DFT results

- PdTi<sub>2</sub>N (P6<sub>3</sub>/mmc): PET-MAD-S 1.6 (machine-learned potential) elastic stiffness constant C<sub>44</sub> 49.06 GPa, VRH Poisson's ratio 0.328, isotropic aggregate V<sub>P</sub> 6.342 km s⁻¹, polycrystalline shear wave velocity 3.210 km s⁻¹, elastic Debye temperature θ<sub>D</sub> 460.0 K
- ZnSb2 (P43212), Cd substituting for Zn, 1 in 8: HSE06 hybrid DFT calculated widest gap in the density of states around E<sub>F</sub> 1.196 eV, calculated HOMO-LUMO energy gap ΔE<sub>HL</sub> 1.196 eV
- NiPtFe<sub>2</sub> (R-3m), (10-10) face, 6.0 Å thin film: HSE06 hybrid DFT total magnetic moment per atom 1.91 μB/atom
- Cd3ZnS2Te2 (P3m1), (11-20) surface, 10.7 Å film: HSE06 hybrid DFT nearest-neighbor distance averaged over all atoms 2.510 angstrom, film thickness (nucleus to nucleus) 9.722 angstrom, shortest interatomic contact 2.251 angstrom